Simulation summary

crystal; space group; case; functional; result
C2H6ClN5; P212121, no. 19; -; r²SCAN; r²SCAN energy gap without spin-orbit interaction 4.65 eV
Sr2Au5Ga3; P-4m2, no. 115; -; r²SCAN; "Sr 4d PDOS at EF (states/eV/Sr atom) 0.24; Au 5d PDOS at EF (states/eV/Au atom) 0.066; Ga 4s PDOS at EF (states/eV/Ga atom) 0.058; Ga 4p PDOS at EF (states/eV/Ga atom) 0.31"
Na3Mn4Te6; C2/m, no. 12; -; r2SCAN+rVV10; "distance between the nearest manganese and tellurium atoms 2.65 Å; distance between the nearest sodium and tellurium atoms 3.13 Å"
CsFePO4; P21; -; r2SCAN+U; "average Cs Bader charge 0.90 e; average Fe Bader charge 1.48 e; average P Bader charge 3.87 e; average O Bader charge -1.56 e"
KLi4NbO5; P-1; -; r²SCAN; "electron effective mass at 15° from [110] 3.4 mₑ; electron effective mass at 23° from [1−1−1] 7.6 mₑ; electron effective mass at 17° from [01−1] 16 mₑ"
Ba2RhPt4Sb3; P-4m2, no. 115; Sb-121 Mossbauer data; r²SCAN; mean isomer shift δ with respect to InSb 1.14 mm/s
ZnAl10O16; R3m; -; r²SCAN; CBM effective mass 0.41 mₑ
SrScPt2; P4/mmm, no. 123; -; r²SCAN; "distance between the nearest scandium and platinum atoms 2.81 Å; distance between the nearest strontium and platinum atoms 3.23 Å"